Simulation summary

Q: What does DFT-r2SCAN give for triclinic Zn3SnHg2S6 in P1, #1?
A: The mean atomic volume is 23 Å³/atom.

Task: estimate the DFT-r2SCAN result for monoclinic Ru4PtNi in Cm, #8 (ordered, space group Cm, 50% unlike pairs).
Answer: ΔE_f 0.1 eV per atom

Task: estimate the DFT-PBEsol result for tetragonal IrCuO4 in I4_1md, #109.
Answer: computed E_gap 0.0 eV

Q: What does mBEEF give for rhombohedral SrBiFeNbO6 in R3, #146 (-0.75% (0001) biaxial strain)?
A: The total magnetic moment per atom is 0.4 μ_B/atom.

Q: What does HSE06+BSE give for tetragonal BaSrW2O8 in I-4, #82?
A: The lowest direct exciton binding energy is 2.000 eV, the energy of the lowest optically active exciton is 4.623 eV and the refractive index at 589 nm including excitonic effects is 1.929.

Q: What does DFT-r2SCAN give for CaYAu2Sn2 in P-3m1?
A: The mean atomic volume is 24 Å³/atom.

Task: estimate the r²SCAN+D3(BJ) result for thiourea (CH4N2S) phase VI in Pnma, #62.
Answer: maximum first-shell S–neighbour separation r_max 1.711 Å

Q: What does rev-vdW-DF2 give for cubic Pd3Si in Pm-3m, #221?
A: The mean atomic volume is 14 Å³/atom.